Calculated properties

At the MACE-MPA-0+D3(BJ) (machine-learned potential) level, ordered HgS0.8Se0.2 [I-4m2] shows an energy of formation of -0.20 eV/atom.
At the LDA level, CdZn2O3 [Cm] (remark: doubtful: it includes the strain energy of another functional's geometry) shows an energy of formation of -1.50 eV/atom.
At the MACE-MPA-0 (machine-learned potential) level, the neutral oxygen interstitial (O_{i}) in LaGa2 [P6/mmm] (24-atom cell, Ga-rich) shows a defect formation energy of -3.98 eV.
According to PBEsol, VN [P63mc] (remark: doubtful) has an energy of formation of -0.97 eV/atom. Experiment gives VN (cubic, Fm-3m) a formation enthalpy of -217 kJ/mol.